surface-bound CO on the (100) facet of iridium, in-plane cell area 1.19 nm²; rev-vdW-DF2; work function at an adsorbate density of 13.4 nm⁻² 6.99 eV; Δq_Bader per adsorbate (mean, negative for electron gain) at 13.4 nm⁻² -0.15 e
PTa [I4_1md, No. 109], freestanding 0.57-nm-thick (001)-oriented thin film, 4 atomic planes, different top and bottom terminations (top: Ta), ordered array of 9 N adatoms per nm² on the upper surface; r2SCAN meta-GGA (remark: this method missed its lab check on elements' work functions); mean work function φ (upper and lower surfaces) 6.24 eV
bare Rh(111) following sulfur adsorption, 16.1 × 10¹⁴ cm⁻² S added, surface area of 0.75 nm² per cell; r2SCAN+rVV10 (remark: a rebuilt layer, which a real surface needn't reach; r2SCAN+rVV10's magnetism here may be an artefact; this method missed its lab check on level shifts); vacuum level relative to the Fermi level 5.20 eV; ΔΦ relative to the unmodified surface -0.04 eV